{"compound": "amorphous phase of In-Ga-Zn-O with 2:3:1 cation stoichiometry", "system": "O atom (bonded to 2 In and 1 Ga; 3.56 Å from the defect) at an O vacancy with one H 2.9 Å away (charge -1; as H on metal; the missing O was bonded to 1 In and 2 Ga; the metals nearest to the vacant site are Ga at 1.4 Å, Ga at 1.6 Å, In at 2.2 Å, Ga at 2.8 Å and Ga at 3.5 Å)", "method": "r²SCAN", "remark": "such values missed their lab check; a learned potential made the glass; metals trap two of the electrons, and in HSE06 such forms are almost never as stable as charge +1", "¹⁷O QCC (C_Q) [MHz]": 5.31, "ηQ": 0.62}
{"compound": "amorphous In-Ga-Zn oxide (In:Ga:Zn = 2:1:2)", "system": "O atom (bonded to 3 In and 1 Zn; 1.68 Å from the defect) at interstitial H (charge -1; as a hydroxyl; nearest metals In at 2.6 Å, Zn at 2.6 Å, Zn at 2.6 Å, In at 2.7 Å and In at 2.8 Å)", "method": "HSE06 on r2SCAN geometries", "remark": "such values missed their lab check; a learned potential made the glass; it may ionize in a larger cell; metals trap two of the electrons, and in HSE06 such forms are almost never as stable as charge +1; the sign means little, as η is near 1", "¹⁷O QCC (C_Q) [MHz]": -2.72}